Computed values

## GaTi2H [I4/mcm]
r2SCAN+rVV10 results
Vzz(Ga): 6.65 10²¹ V/m²
Ga quadrupolar asymmetry parameter ηQ: 0.00
zero-field NQR transition frequency of Ga-69: 13.74 MHz
⁶⁹Ga quadrupole coupling constant: 27.48 MHz

## NH4GaH3Br [P63mc]
DFT-r2SCAN results
Vzz(Ga): 28.15 10²¹ V/m²
Ga quadrupolar asymmetry parameter ηQ: 0.00
zero-field NQR transition frequency of Ga-69: 58.20 MHz
⁶⁹Ga quadrupole coupling constant: 116.4 MHz

## GaTiPt2 [P63/mmc]
r2SCAN+rVV10 results
Vzz(Ga): 11.51 10²¹ V/m²
Ga quadrupolar asymmetry parameter ηQ: 0.00
zero-field NQR transition frequency of Ga-69: 23.79 MHz
⁶⁹Ga quadrupole coupling constant: 47.58 MHz